Task: estimate the DFT-LDA result for ordered InSb0.75As0.25 (space group P-43m) (remark: doubtful: it includes the strain energy of another functional's geometry).
Answer: ΔH_mix relative to InSb (F-43m) and InAs (F-43m) 14.84 meV per atom

Q: What does WC give for ordered InSb0.25As0.75 (space group P-43m)?
A: The ΔH_mix relative to InSb (F-43m) and InAs (F-43m) is 16.89 meV per atom.